MgCd3S3Te [Pmn21], on the lattice of MgHg3S3Te by MACE-MPA-0 (machine-learned potential) => minimum optical phonon frequency ω_min at the Γ point (imaginary modes negative) 36.82 1/cm
tetragonal Ag2CuIn [P4/mmm] by PBEsol => minimum optical phonon frequency ω_min at the Γ point (imaginary modes negative) 80.36 1/cm
tetragonal MgZr6Al [P4/mmm] by EAM (force field) => minimum optical phonon frequency ω_min at the Γ point (imaginary modes negative) 88.57 1/cm
monoclinic IrAgCu3 [Cm], +2.4% biaxial strain in the (001) plane by PET-OMAD-S (machine-learned potential) => minimum optical phonon frequency ω_min at the Γ point (imaginary modes negative) 54.77 1/cm
wurtzite BeS [P63mc] by r2SCAN => minimum optical phonon frequency ω_min at the Γ point (imaginary modes negative) 165.8 1/cm, mean phonon thermal conductivity κph at a temperature of 300 K 120.8 W m⁻¹ K⁻¹, κL (⊥ c, 300 K) 122.5 W m⁻¹ K⁻¹, κL,c(300 K) 117.3 W m⁻¹ K⁻¹, average lattice thermal conductivity of the isotopically pure crystal at room temperature 129.7 W m⁻¹ K⁻¹
Pd3WS3Se2 [Cm] by PBEsol => minimum optical phonon frequency ω_min at the Γ point (imaginary modes negative) 47.30 1/cm
brownmillerite-type Sr2In2O5, +2.4% biaxial strain in the (100) plane by PBEsol => minimum optical phonon frequency ω_min at the Γ point (imaginary modes negative) 74.06 1/cm
Na2LaTlI6 [R3], at 1 GPa by r2SCAN => minimum optical phonon frequency ω_min at the Γ point (imaginary modes negative) 26.51 1/cm, ε∞ (isotropic average) 3.940, n_avg (long-wavelength limit, mean over directions) 1.985, birefringence (ne − no) -0.005
orthorhombic distrontium copper trioxide [Immm], +2% uniaxial strain along [001] by r2SCAN => minimum optical phonon frequency ω_min at the Γ point (imaginary modes negative) 116.4 1/cm
La3ZnIn2 [P4/mmm] by r2SCAN => minimum optical phonon frequency ω_min at the Γ point (imaginary modes negative) 59.56 1/cm
trigonal GeBi4Te7 [P-3m1] by r2SCAN+rVV10 => minimum optical phonon frequency ω_min at the Γ point (imaginary modes negative) 11.55 1/cm
trigonal copper aluminium disulphide [P3m1] by PBEsol => minimum optical phonon frequency ω_min at the Γ point (imaginary modes negative) 103.7 1/cm